Simulation summary

compound  symmetry  system  theory  remark  electron effective mass [m0]  experiment
strontium carbide-II  #15  -1% [001] uniaxial strain  LDA  -  0.48  -
In3GaTe2Se2  #156  +2% [1-100] uniaxial strain, lateral dimensions fixed  r2SCAN+D3(BJ)  -  0.10  -
Ba3HfTi2O9  #25  (100)-plane biaxial strain: +2.4%  r²SCAN  doubtful  0.95  -
NaFeSn2O6  C2/c  +1.6% biaxial strain in the (001) plane  PBEsol  not the ground state; doubtful  1.89  -
lithium formate monohydrate (LiCH3O3)  -  (001)-plane biaxial strain: -0.5%  PBE+D3(BJ)  doubtful  3.04  -
MoSe2  -  sheet, +1.5% biaxial strain in its plane  GFN1-xTB (tight binding)  -  0.57  -
Cr2O3  R-3c  +2% biaxial strain in the (10-10) plane  r²SCAN  doubtful  2.36  -
Rb2AgSbBr6  #225  -  r²SCAN  -  0.28  -
HfTi3O8  #3  (001)-plane biaxial strain: +3%  r²SCAN  doubtful  3.05  -
Sc2GeSiO7  #8  (001)-plane biaxial strain: +1.6%  r2SCAN+rVV10  -  2.07  -
HgZn3S4  P3m1  +0.75% biaxial strain in the (0001) plane  PBE  -  0.12  -
MoSeTe  #187  -  PBE+D3(BJ)  doubtful  0.48  -
LiBeAs  #129  -1% [100] uniaxial strain  PBE  -  0.30  -
titanium tetrachloride  #13  -  rev-vdW-DF2  doubtful  3.72  -
Ge4S2SeTe  #6  -  LDA  doubtful  0.86  -
Zn2GaAl3O8  #8  +1% [010] uniaxial strain  PBEsol  -  0.30  -
CaPbZr2O6  #121  -  PBE  doubtful  0.49  -
Zr3Si3N8  R3  -4.5% biaxial strain in the (0001) plane  TPSS  -  1.56  -
fluorite-type strontium chloride  -  -  r2SCAN+D3(BJ)-ATM  doubtful  0.72  -
LuCuO2  #166  P = 1.5 GPa  PBEsol  -  0.64  -
WMo3S4Se4  #156  (0001)-plane biaxial strain: -1%  PBE+D3(BJ)  -  0.55  -
In2Al3P2As3  #160  -  LAK  -  0.38  -
GeSi2N4  #6  (100)-plane biaxial strain: +1%  GFN1-xTB (tight binding)  doubtful  0.82  -
K2ClBr  #166  (0001)-plane biaxial strain: -0.5%  PBEsol  -  0.40  -
Mg2WGeO6  #146  -  revPBE  -  4.32  -
RbNa5S6  #38  -  LDA  -  0.34  -
B-niobium pentoxide  -  -  r²SCAN  -  1.24  Nb2O5 (phase not stated): electron mass = 3 m_e (density-of-states)
GeBi2STe3  -  sheet  LDA  -  0.09  -
aluminum nitride  -  sheet  revPBE+D3(BJ)  -  0.48  -
Pb4SSeTe2  Pmm2  -1.6% biaxial strain in the (010) plane  r²SCAN  doubtful  0.17  -
orthorhombic iron disulfide  -  (001)-plane biaxial strain: +3%  WC  -  1.51  -
HfPtS4  #12  -  LDA  doubtful: the gap is so narrow that the bands may be inverted  0.38  -